Computed values

Task: estimate the r2SCAN+rVV10 result for La$_{2}$YMgN in P4/mmm, #123.
Answer: E$_{f}$ -0.76 eV per atom

Task: estimate the r2SCAN+rVV10 result for ordered Cs$_{0.5}$Li$_{0.5}$Te in I$\bar{4}$2d, #122.
Answer: average volume of cesium atoms by Bader partitioning 42.7 Å3, average volume of lithium atoms by Bader partitioning 4.2 Å3 and average volume of tellurium atoms by Bader partitioning 54.1 Å3

Task: estimate the r²SCAN result for Y$_{2}$FeCoSi$_{2}$ in P$\bar{4}$m2, #115.
Answer: imaginary part of the interband dielectric function at 0.5 eV 32, imaginary part of the interband dielectric function at 0.75 eV 37, imaginary part of the interband dielectric function at 1 eV 31, imaginary part of the interband dielectric function at 1.25 eV 22, imaginary part of the interband dielectric function at 1.5 eV 19 and imaginary part of the interband dielectric function at 2 eV 11

Task: estimate the r2SCAN+rVV10 shifted to the HSE06 gap result for SrSc$_{2}$Se$_{4}$ in P2/m, #10.
Answer: RI (long-wavelength limit) 2.55, ε$_{∞}$ 6.48, optical constant n at 589 nm 2.83, long-wavelength birefringence 0.189, birefringence value (Δn) at λ = 589 nm 0.344 and direct absorption onset at α = 1 μm⁻¹ 2.63 eV

Task: estimate the r2SCAN+U result for SrCuAtO$_{6}$ in P312, #149.
Answer: mean Bader charge on strontium atoms 1.72 e, mean Bader charge on copper atoms 1.46 e, mean Bader charge on astatine atoms 3.30 e and mean Bader charge on oxygen atoms -1.08 e

Task: estimate the r2SCAN+rVV10 result for La8GeP3Te4 in R-3m.
Answer: principal EFG component V$_{zz}$ at the Ge site 1.06 ×10²¹ V/m², η$_{Q}$(Ge) 0.00, abs(C$_{Q}$) for Ge 5.02 MHz, highest NQR transition frequency for Ge 0.836 MHz, principal EFG component V$_{zz}$ at the P site 0.44 ×10²¹ V/m² and η$_{Q}$(P) 0.89

Task: estimate the r2SCAN shifted to the HSE06 gap result for KTl$_{2}$Zn$_{2}$F$_{7}$ in I4/mmm, #139.
Answer: ordinary refractive index at 589 nm 1.77 and refractive index at 589 nm for light polarized along c 1.76

Task: estimate the r²SCAN result for SrCa2Ag2Al7 in R-3m.
Answer: closest Ag–Al contact distance 2.72 Å, Al–Al nearest-neighbor distance 2.78 Å, closest Ca–Al contact distance 3.27 Å and closest Sr–Ag contact distance 3.27 Å

Q: What does r2SCAN+U give for KFeHBP$_{2}$O$_{9}$ in P$\bar{1}$, #2?
A: The theoretical E$_{g}$ is 3.03 eV.

Q: What does r²SCAN give for YTi2Ge2 in I4/mmm?
A: The mean interband ε″ (800–2500 nm) is 20.

Q: What does r2SCAN shifted to the HSE06 gap give for CmIO$_{5}$ in C2/c, #15?
A: The refractive index at 589 nm for light polarized along c is 2.04, the refractive index at 589 nm for light polarized along b is 2.06 and the refractive index at 589 nm normal to the bc plane is 2.20.

Q: What does r²SCAN give for Pd$_{5}$Pt$_{2}$Au$_{2}$ in P$\bar{1}$, #2?
A: The ρ × λ (worst axis) is 11.7 ×10⁻¹⁶ Ω m² and the transport spin polarisation is 28 %.

Task: estimate the r2SCAN+U result for ZrVF$_{6}$ in Fm$\bar{3}$m, #225.
Answer: mean Bader charge on zirconium atoms 2.89 e, mean Bader charge on vanadium atoms 1.70 e and mean Bader charge on fluorine atoms -0.76 e

Task: estimate the r2SCAN+rVV10 result for C$_{3}$H$_{10}$Mn$_{2}$N$_{2}$Se$_{2}$ in Cmc2$_{1}$, #36.
Answer: net magnetic moment μ 0.00 μB per atom

Q: What does r²SCAN give for InGa$_{5}$Al in P4/mmm, #123?
A: The Re ε$_{r}$ at 633 nm wavelength is -49 and the absorptive part ε$_{2}$ of the complex permittivity for 633 nm light is 27.

Q: What does r2SCAN+rVV10 give for C$_{4}$H$_{7}$N$_{3}$O$_{3}$ in P2$_{1}$/c, #14?
A: The m$_{e}$* is 8.30 m₀.

Q: What does r²SCAN give for YbPdZn in Pnma, #62?
A: The ρ × λ (worst axis) is 19.2 ×10⁻¹⁶ Ω m².

Q: What does r²SCAN give for rock-salt AgF in Fm-3m?
A: The threshold photon energy ħω_ib for interband absorption is 1.65 eV, the opaque-surface solar absorptance α$_{sol}$ is 86 %, the visible transmittance T$_{vis}$ at a film thickness of 10 nm is 80 % and the mean interband ε″ (800–2500 nm) is 0.04.

Q: What does HSE06 give for ordered In$_{0.5}$Ga$_{0.5}$F$_{2}$ in C2/c, #15?
A: The theoretical minimum direct band gap is 4.25 eV and the bandgap calculated with spin–orbit coupling (SOC) is 3.79 eV.

Q: What does r²SCAN give for SrRh$_{2}$Ge in Cmcm, #63?
A: The mean Bader charge on strontium atoms is 1.38 e, the mean Bader charge on rhodium atoms is -0.74 e and the mean Bader charge on germanium atoms is 0.11 e.

Task: estimate the r2SCAN+rVV10 result for C$_{7}$H$_{5}$FO$_{2}$ in P2$_{1}$/c, #14.
Answer: convex hull distance ΔE$_{hull}$ 234 meV/atom, cohesive energy (E$_{coh}$) 5.25 eV per atom and calculated density 1.65 g/cc

Task: estimate the r²SCAN result for V$_{2}$Se in C2/m, #12.
Answer: closest V–Se contact distance 2.49 Å and V–V nearest-neighbor distance 2.61 Å

Q: What does r2SCAN+U give for La2MoO5 in I4/m?
A: The abs(C$_{Q}$) for Mo is 11.7 MHz and the highest NQR transition frequency for Mo is 3.50 MHz.

Task: estimate the r²SCAN result for Sr$_{3}$Cu$_{4}$ in Cmcm, #63.
Answer: Re ε$_{r}$ at 633 nm wavelength -9.2 and absorptive part ε$_{2}$ of the complex permittivity for 633 nm light 12